Simulation summary

Conduction electrons in La2O2Te (lanthanum oxytelluride) (#139) was studied in r2SCAN+SOC, where its S (300 K, doping 1e+18 cm⁻³) equals -710 μV/K, its S (300 K, doping 1e+19 cm⁻³) equals -512 μV/K, its S (300 K, doping 1e+20 cm⁻³) equals -318 μV/K and its S (300 K, doping 1e+21 cm⁻³) equals -142 μV/K.
Within r2SCAN, Ru7B3 (#186) is found to have a Tc (μ* = 0.10) of 14 K and a Tc (μ* = 0.16) of 9.6 K.
Within r2SCAN, Ag2GeTeO6 (#163) (at 600 K) is found to have a median speed of heat-carrying phonons along the highest-κ direction of 1.8 km/s and a median relaxation time of heat-carrying phonons along the highest-κ direction of 0.61 ps.
KCuC2 (#131) was studied in r2SCAN, where its static k value equals 6.5.